Calculated properties

LDA predicts that monolayer SnSe in the SnS structure (at +2% biaxial strain, relaxed from a polar start) (remark: not checked against measurements) has an armchair lattice constant of 4.281 Å, a zigzag lattice parameter azz of 4.282 Å, a thickness from atomic positions (z_max − z_min) of 2.68 Å, a polar shift of the metal sublattice along the armchair direction of 0.182 Å, a 2D electric polarization in the plane of the sheet of 166 pC/m and an effective charge from the dipole moment per metal atom divided by its polar displacement of 5.2 e. PBEsol predicts that monolayer GeSe in the SnS structure (at +2% strain along the zigzag axis with the other axis held, relaxed from a polar start) (remark: not checked against measurements) has an armchair lattice constant of 4.071 Å, a zigzag lattice parameter azz of 4.022 Å, a thickness from atomic positions (z_max − z_min) of 2.62 Å, a polar shift of the metal sublattice along the armchair direction of 0.260 Å, a 2D electric polarization in the plane of the sheet of 277 pC/m and an effective charge from the dipole moment per metal atom divided by its polar displacement of 5.4 e. LDA predicts that 1L-SnS (SnS-type) (at +4% strain along the armchair axis with the other axis held, relaxed from a polar start) (remark: not checked against measurements) has an armchair lattice constant of 4.189 Å, a zigzag lattice parameter azz of 4.001 Å, a thickness from atomic positions (z_max − z_min) of 2.81 Å, a polar shift of the metal sublattice along the armchair direction of 0.267 Å, a 2D electric polarization in the plane of the sheet of 243 pC/m and an effective charge from the dipole moment per metal atom divided by its polar displacement of 4.8 e. LDA predicts that monolayer SnTe in the SnS structure (at -2% biaxial strain, relaxed from a polar start) (remark: not checked against measurements; it has no polar well) has an armchair lattice constant of 4.347 Å, a zigzag lattice parameter azz of 4.347 Å, a thickness from atomic positions (z_max − z_min) of 3.19 Å, a polar shift of the metal sublattice along the armchair direction of 0.000 Å, a 2D membrane stress in the armchair (AC) direction (+ tensile, − compressive) of -1.82 N/m and a stress along the zig-zag direction (2D, positive for tension) of -1.82 N/m.